DFT results

harmonic transition-state theory on RPBE//rev-vdW-DF2 predicts that the reaction MoO2Cl* → MoOCl* + O* on Si-terminated tetragonal MoSi2(112) (remark: the saddle has no imaginary mode on a rigid slab) has a log10 of the backward rate constant in s⁻¹ (300 °C, per site at unit coverages) of 3.7. HSE06 gives a vacancy of O in monoclinic HfO2 in P21/c (on the O site with 3 Hf neighbours at a mean 2.08 Å, net spin 1 μB at charge +1 and 0 μB at charge 0, in a metastable form at charge 0) (remark: such values missed their lab check) a relaxation energy (charge +1, from the geometry of charge 0) of 1.08 eV, a Huang Rhys factor (charge +1, from the geometry of charge 0) of 36, an effective phonon energy (charge +1, along the +1/0 configuration coordinate) of 24 meV, a relaxation energy (charge 0, from the geometry of charge +1) of 1.00 eV, a Huang Rhys factor (charge 0, from the geometry of charge +1) of 35 and an effective phonon energy (charge 0, along the +1/0 configuration coordinate) of 23 meV. RPBE//r2SCAN+rVV10 predicts that the removal of one surface atom as Ni(g) on O-adsorbed NiAl(110) (θ = 4.3 O/nm², initially adsorbate-free surface) (periodic surface cell, 0.92 nm² in area) (remark: not checked against measurements; an upper bound) has a removal energy (at the easiest site found, with any ligands taken from the surface) of 4.79 eV. detailed balance with unit sticking on optB88-vdW//rev-vdW-DF2 gives Al/Co-terminated CoAl(110) with adsorbed AlH2(CH3) (remark: the same calculation in rev-vdW-DF2 missed its lab check on binding energies) a log10 of the desorption rate constant in s⁻¹ (200 °C) of -20.4, a log10 of the desorption rate constant in s⁻¹ (300 °C) of -14.0 and a log10 of the desorption rate constant in s⁻¹ (400 °C) of -9.6. PBE0-D3(BJ)//ωB97X-D3(BJ) gives gaseous CaI2 (name: calcium diiodide) (remark: not checked against measurements) a vertical ionization energy of 8.81 eV, an adiabatic ionization energy (the cation is rearranged) of 8.38 eV and an adiabatic electron affinity of 1.30 eV. a collision-limit estimate on ωB97M(2)//PBE0-D3(BJ) gives the gas-phase reaction ScCp2(nPr) → ScCp2 + nPr (remark: not checked against measurements) a log10 of an upper bound on the high-pressure rate constant in s⁻¹ (200 °C) of -8.1, a log10 of an upper bound on the high-pressure rate constant in s⁻¹ (300 °C) of -3.1 and a log10 of an upper bound on the high-pressure rate constant in s⁻¹ (400 °C) of 0.4. r²SCAN predicts that O at an interstitial site in amorphous Ga-Zn oxide (Ga:Zn = 1:5 at. ratio) (charge 0, as a peroxide ion, with O bonded to Zn at 1.93 Å, Zn at 1.95 Å, and O bonded to Zn at 1.95 Å, Ga at 1.98 Å) (remark: a learned potential made the glass) has a O-O bond length of 1.491 Å, a highest harmonic wavenumber of the defect's atoms, with the host held of 870 cm-1 and a mean Bader charge of that O of -0.70 e. harmonic transition-state theory on RPBE//rev-vdW-DF2 gives the elementary step SiH2OCH(CH2N(CH3)2)(CH3)* → SiHOCH(CH2N(CH3)2)(CH3)* + H* on the (111) surface of nickel a log10 of the backward rate constant in s⁻¹ (300 °C, per site at unit coverages) of 9.8. HSE06 gives F on O's site next to Sn on Si's site in alpha-quartz SiO2 in P3221 (charge 0, spin 1/2, about C1 symmetry, nucleus: O with 1 Si at 1.61 Å and 1 Sn at 1.96 Å, 1.96 Å from the atom with the most spin) a principal ¹⁷O hyperfine value (smallest in size) of -30.4 MHz, a principal ¹⁷O hyperfine value (middle in size) of -30.7 MHz, a principal ¹⁷O hyperfine value (largest in size) of -89.7 MHz and a core-polarization part of the isotropic ¹⁷O hyperfine coupling of 15.6 MHz. CCSD(T)-corrected RPA+rSE//r2SCAN+rVV10 predicts that AlMe3 adsorbed on amorphous Si3N4 with 4.3 NH2 and 4.3 NH per nm² (undissociated, 0.86 molecules/nm²) (remark: not checked against measurements; one small patch, and a learned potential made the glass; counts from the monomer, though the vapour can be largely dimers; the surface is metastable, as it has a lower form) has an adsorption energy (negative if bound) of -1.56 eV. r²SCAN predicts that an O atom (bonded to 2 In and 1 Ga; 2.51 Å from the defect) at interstitial H (charge -1; as H on metal; nearest metals In at 1.9 Å, In at 2.0 Å, In at 2.2 Å, Zn at 2.9 Å and In at 3.5 Å) in amorphous 5:1:6 indium-gallium-zinc oxide (remark: such values missed their lab check; a learned potential made the glass; usually not the lowest form at this charge; includes a lasting rearrangement of the glass) has a quadrupole coupling C_Q of ¹⁷O of 4.56 MHz and a field-gradient asymmetry η of 0.18. ωB97X-D3(BJ) predicts that gaseous Si(CH3)2(N(CH3)2)(OSi(NH2)3) has a dipole moment of 1.14 D. r2SCAN+rVV10 predicts that a shorted metal-ferroelectric-metal structure of Pca2_1 Hf0.5Zr0.5O2(001) with Mo(110) as top and bottom electrodes (8 cation planes thick, ordered alloy, bcc Mo strained to fit the film, abrupt single-domain model, polarization counted from cubic fluorite, with 1/2 N added for each outermost cation at its top interface, polarized toward the top interface, planes counted from the interface that the polarization points away from) (remark: not checked against measurements) has a mean cation Bader charge in cation plane 1 of 2.45 e, a mean cation Bader charge in cation plane 2 of 2.67 e, a mean cation Bader charge in cation plane 3 of 2.67 e, a mean cation Bader charge in cation plane 4 of 2.67 e, a mean cation Bader charge in cation plane 5 of 2.67 e and a mean cation Bader charge in cation plane 6 of 2.67 e. r2SCAN with spin–orbit coupling predicts that PtSn4 in Ccce (r2SCAN structure, axes c < a < b) has a product ρλ of resistivity and mean free path (constant mean free path, along a) of 31.0 ×10⁻¹⁶ Ω m², a product ρλ of resistivity and mean free path (constant mean free path, along b) of 27.8 ×10⁻¹⁶ Ω m², a product ρλ of resistivity and mean free path (constant mean free path, along c) of 26.6 ×10⁻¹⁶ Ω m² and a product ρλ of resistivity and mean free path (constant mean free path, from the conductivity's mean over directions) of 28.4 ×10⁻¹⁶ Ω m². HSE06 on r2SCAN geometries gives an In atom (bonded to 6 O at 2.14 to 2.27 Å) (the lower in coupling of 2 such) in amorphous In-Zn-O with In:Zn = 1:2 (pristine structure from quench run 2) (remark: such values missed their lab check, which had only other elements; a learned potential made the glass) a quadrupole coupling C_Q of ¹¹⁵In of -154 MHz. r2SCAN+rVV10 gives ZrO2 (Pca2₁) doped with Ce at 6.25% of the cation sublattice ((001) film with εxx = εyy = -2% in the film plane, one Zr30Ce2O64 SQS supercell, homogeneous reversal, former spacer layers carrying the polarization afterwards and former polar layers acting as spacers) (remark: not checked against measurements) a switching barrier of 33.8 meV per formula unit, an energy of the reversed state relative to the start, with the dopants left in place of 0.0 meV per formula unit and a spontaneous polarization (half the charge switched along c) of 57.2 μC/cm².